Simulation summary

According to HSE03, orthorhombic Al4NP3 [Amm2, orthorhombic] (at a pressure of 4 GPa) has a calculated band gap of 0.2 eV.
At the DFT (LDA) level, CaMgAu2 [P4/mmm] shows a volume of 19 Å³/atom.
According to LMBJ, ScAlN2 [R-3m] has a calculated smallest direct gap of 3.432 eV.
According to EAM (force field), orthorhombic Au2Ag [Immm, orthorhombic] has a lowest optical phonon at the zone centre (negative if imaginary) of 68.94 cm⁻¹.
At the rVV10 level, rhombohedral In3GaSe2S2 [R3m, rhombohedral] (remark: doubtful: the gap is so narrow that the bands may be inverted) shows a mean electron mass of 0.08 m_e.
According to DFT-PBEsol, triclinic BaB2SiS6 [P1, triclinic] has a lowest optical phonon at the zone centre (negative if imaginary) of 80.73 cm⁻¹, a mean electronic relative permittivity of 6.220 and a long-wavelength refractive index (mean over directions) of 2.494.
According to GW (G0W0 from HSE06), monoclinic Pb4O2SBr2 [C2/m, monoclinic] has a calculated smallest direct gap of 2.930 eV.
At the DFT-r2SCAN level, tetragonal BeHgS2 [P-4m2, tetragonal] (-1.5% axial strain in the [001] direction) shows an energy relative to the unstrained cell of 0.947 meV/atom and a uniaxial stress, positive in tension of -0.999 GPa.
According to r2SCAN+D3(BJ), rhombohedral ZnCdSn2O6 [R3, rhombohedral] has an energy of formation of -1.7 eV/atom.
According to rVV10, triclinic Au2P2Se3S [P1, triclinic] has a volume of 24 Å³/atom.
At the GFN1-xTB (tight binding) level, trigonal ZrSSe [P3m1, trigonal] (at a pressure of 3 GPa) (remark: doubtful: it relaxed to a cell whose proportions differ from the given one's by over 8%) shows a calculated band gap of 0.2 eV. In experiments on ZrSSe (P-3m1), the band gap is 1.46 eV (single crystal, n-type, approximate).
At the rSCAN level, AgAuIn2 [P-3m1] (on the lattice of PdAuIn2) shows a density of states within about 0.2 eV of the Fermi level of 0.383 states/eV per atom and a mean Fermi velocity of 11.13 10⁵ m/s.